First-principles data

monoclinic Zn₃Sb₂ (C2/m), +2.4% biaxial strain in the (010) plane | r²SCAN-L (remark: doubtful: the average over energy may be far from the value at the Fermi level itself, and can even change the other way) | density of states within about 0.2 eV of the Fermi level 0.028 states/eV per atom
tetragonal Al₅P₂As₃ (I-4m2) | PBEsol | formation energy -0.48 eV per atom
rhombohedral SiCl₃ (R-3) | HSE06+D3 | elastic constant C33 12.41 GPa | elastic constant C44 1.10 GPa | Poisson's ratio (Hill average) 0.286
In3Al2PSb4 (C2) | r2SCAN | mean distance from the P site to its 4 nearest neighbours 2.497 Å
rhombohedral MnAlO₃ (R-3) | PBEsol+DMFT (remark: not the ground state) | largest lasting moment of a d shell in the paramagnet 3.893 μB | largest instantaneous moment of a d shell 3.968 μB
cubic K₂CaPbI₆ (Fm-3m) | HSE06 | formation energy -1.39 eV per atom
Au2InPd7Sn2 (Cm) | PBEsol | computed band gap 0.00 eV
tetragonal Pd₃NiAu₂ (P4/mmm), spins ferromagnetic | WC | net magnetic moment 0.23 μB per atom